DFT results

SrCaSc4O8 (strontium calcium scandium oxide) [F-43m] by rigid-ion Morse (force field) → transverse elastic wave velocity in the polycrystal 3.126 km/s, θ_D from elastic constants 436.4 K
Cs2MoCl4Br2 [I4/mmm] by GGA-PBEsol → transverse elastic wave velocity in the polycrystal 1.205 km/s, θ_D from elastic constants 127.8 K
Pb4Se2STe [Cm] by GGA-PBEsol → transverse elastic wave velocity in the polycrystal 1.876 km/s, θ_D from elastic constants 202.5 K
Mo3As2P [P-62c] by PET-OMat-S (machine-learned potential) → transverse elastic wave velocity in the polycrystal 3.808 km/s, θ_D from elastic constants 502.1 K
NaLa2RuO6 (sodium lanthanum ruthenium oxide) [C2/m] by HSEsol (remark: not the ground state) → transverse elastic wave velocity in the polycrystal 2.399 km/s, θ_D from elastic constants 343.1 K
LuMn2Sb2 (lutetium manganese antimonide) [P-3m1] by r²SCAN → transverse elastic wave velocity in the polycrystal 1.981 km/s, θ_D from elastic constants 228.5 K
CdHg2ZnTe3S [Pm] by Stillinger-Weber (force field) → transverse elastic wave velocity in the polycrystal 1.560 km/s, θ_D from elastic constants 168.3 K
Rb2Li2SnO4 (rubidium lithium tin oxide) [C2/m] by GGA-PBEsol → transverse elastic wave velocity in the polycrystal 2.773 km/s, θ_D from elastic constants 385.8 K